{"formula": "titanium dibromide", "case": "two-dimensional structure, uniaxial strain of +2.4% parallel to the shortest primitive vector", "xc": "HSE06", "calculated band gap [eV]": 0.65}
{"formula": "Ba2ZrSnO6", "sg": "Fm-3m, #225", "xc": "rigid-ion Morse (force field)", "volume [Å³/atom]": 14.4}
{"formula": "ordered NiGe0.25Si0.75", "sg": "P21/m, #11", "xc": "SevenNet-0 (machine-learned potential)", "remark": "without LO-TO splitting", "highest zone-center phonon frequency [cm-1]": 354}
{"formula": "RbLi6BiO6", "sg": "R-3m, #166", "xc": "mBJ", "remark": "doubtful", "hole mass (harmonic mean over directions) [m_e]": 1.587}
{"formula": "BaAu2", "sg": "P6/mmm, #191", "xc": "PBE", "resistivity times mean free path, ρλ (in the basal plane) [10⁻¹⁶ Ω m²]": 20.64, "resistivity times mean free path, ρλ (along c) [10⁻¹⁶ Ω m²]": 38.09}
{"formula": "stannane", "sg": "Cmcm, #63", "xc": "PBEsol", "density of states within about 0.2 eV of the Fermi level [states/eV per atom]": 0.150}
{"formula": "PtPd3CuAl3", "sg": "P4mm, #99", "case": "-3.6% equibiaxial strain in (100), other strain components zero", "xc": "r²SCAN", "calculated band gap [eV]": 0.00}
{"formula": "RuNiBi2", "sg": "P-3m1, #164", "case": "(0001) biaxial strain, ε = +1.6%", "xc": "vdW-DF2", "density of states within about 0.2 eV of the Fermi level [states/eV per atom]": 0.977, "energy relative to the unstrained cell [meV/atom]": 3.878, "mean in-plane stress, positive in tension [GPa]": 1.530}
{"formula": "CdHgS2", "sg": "P3m1", "case": "-1.2% biaxial strain in the (10-10) plane", "xc": "Stillinger-Weber (force field)", "lowest optical phonon at the zone centre (negative if imaginary) [cm⁻¹]": 74.46}
{"formula": "Co2NiAg2CuAl6", "sg": "Pmm2, #25", "xc": "MACE-MPA-0 (machine-learned potential)", "shear modulus (Hill average) [GPa]": 40.52, "Young's modulus (Hill average) [GPa]": 110.2}
{"formula": "zinc blende Si0.5Ge0.5", "xc": "PBE", "volume [Å³/atom]": 22.0}
{"formula": "Te3MoO12", "sg": "R-3, #148", "xc": "GLLB-SC", "calculated band gap [eV]": 3.32}